Calculated properties

r2SCAN with HSE06 band edges run on Lu2SiO5 (P21/c), Mg on Lu's site, site 4e at 0.03 0.12 0.23, in the growth that favours it most (remark: further charges may be stable) finished: defect formation energy at mid-gap = -0.26 eV
r2SCAN with HSE06 band edges run on MgBeSn2P4 (I-4), P vacancy, in the growth that favours it most finished: defect formation energy at mid-gap = 1.56 eV
r2SCAN+rVV10 with HSE06 band edges run on MgPSeS2 (C2/m, no. 12), F dopant on a S site, optimal growth conditions for forming the defect finished: defect formation energy at mid-gap = 1.06 eV
r2SCAN with HSE06 band edges run on tetragonal CaWO4, Ca self-interstitial, optimal growth conditions for forming the defect (remark: further charges may be stable) finished: defect formation energy at mid-gap = 2.29 eV
r2SCAN with HSE06 band edges run on CaMg(AsO4)F (C2/c, no. 15), Mn dopant on a Mg site, optimal growth conditions for forming the defect finished: defect formation energy at mid-gap = 0.30 eV
r2SCAN with HSE06 band edges run on zinc-blende GaAs (F-43m, no. 216), Ge dopant on an As site, optimal growth conditions for forming the defect finished: defect formation energy at mid-gap = 0.13 eV
r2SCAN with HSE06 band edges run on BaAl2O(BO3)2 (R32, no. 155), F dopant on an O site, 3b position, fractional coordinates 0, 0, 0.5, optimal growth conditions for forming the defect finished: defect formation energy at mid-gap = 0.27 eV
r2SCAN with HSE06 band edges run on CaIr2P2 (P3221, no. 154), Ge dopant on a P site, optimal growth conditions for forming the defect finished: defect formation energy at mid-gap = 0.22 eV
r2SCAN with HSE06 band edges run on BaHf(BO3)2 (R-3c, no. 167), interstitial H atom, optimal growth conditions for forming the defect finished: defect formation energy at mid-gap = 1.63 eV
r2SCAN with HSE06 band edges run on Y4N2S3 (Pnnm, no. 58), Y self-interstitial, optimal growth conditions for forming the defect (remark: further charges may be stable) finished: defect formation energy at mid-gap = 1.87 eV
r2SCAN with HSE06 band edges run on MgAl2O4 (Cmcm), Cr on Mg's site, in the growth that favours it most finished: defect formation energy at mid-gap = 0.97 eV
r2SCAN with HSE06 band edges run on Sb2O3 (Pccn), N on O's site, site 8e at 0.15 0.06 0.86, in the growth that favours it most finished: defect formation energy at mid-gap = 1.85 eV
r2SCAN with HSE06 band edges run on CuAl3P2Se2 (P-4m2, no. 115), Al antisite on the Cu site, optimal growth conditions for forming the defect (remark: further charges may be stable) finished: defect formation energy at mid-gap = 1.24 eV
r2SCAN+rVV10 with HSE06 band edges run on InSiTe3 (P-31m, no. 162), I dopant on a Te site, optimal growth conditions for forming the defect (remark: further charges may be stable) finished: defect formation energy at mid-gap = 0.68 eV
r2SCAN+rVV10 with HSE06 band edges run on Cd2ZnTe2Se (Cmc21), Li on Cd's site, in the growth that favours it most finished: defect formation energy at mid-gap = 0.15 eV
r2SCAN with HSE06 band edges run on Dy2O3 (Ia-3, no. 206), B dopant on a Dy site, 8a site (0, 0, 0), most favorable growth conditions for the defect finished: defect formation energy at mid-gap = 3.13 eV
r2SCAN with HSE06 band edges run on Sr2Bi2O2Se3 (C2/m, no. 12), Sr antisite on the Bi site, optimal growth conditions for forming the defect finished: defect formation energy at mid-gap = 0.10 eV
r2SCAN with HSE06 band edges run on Cu2ZnSnS4 (Pmn21, no. 31), Fe dopant on a Sn site, optimal growth conditions for forming the defect finished: defect formation energy at mid-gap = 0.55 eV
r2SCAN with HSE06 band edges run on LiZn(CO3)(OH) (Pmn21), Al on Zn's site, in the growth that favours it most (remark: further charges may be stable) finished: defect formation energy at mid-gap = 1.25 eV
r2SCAN with HSE06 band edges run on MgAs2 (I4122, no. 98), Se dopant on an As site, optimal growth conditions for forming the defect finished: defect formation energy at mid-gap = 1.47 eV
r2SCAN with HSE06 band edges run on YCuS2 (Pnma, no. 62), Sm dopant on an Y site, optimal growth conditions for forming the defect finished: defect formation energy at mid-gap = 0.23 eV
r2SCAN with HSE06 band edges run on Ca2ZrO4 (Pbam), La on Ca's site, in the growth that favours it most (remark: further charges may be stable) finished: defect formation energy at mid-gap = -1.24 eV
r2SCAN+rVV10 with HSE06 band edges run on leiteite (ZnAs2O4), As self-interstitial, optimal growth conditions for forming the defect finished: defect formation energy at mid-gap = 3.48 eV
r2SCAN with HSE06 band edges run on AgScSe2 (P-3m1, no. 164), Mg dopant on a Sc site, optimal growth conditions for forming the defect finished: defect formation energy at mid-gap = -0.02 eV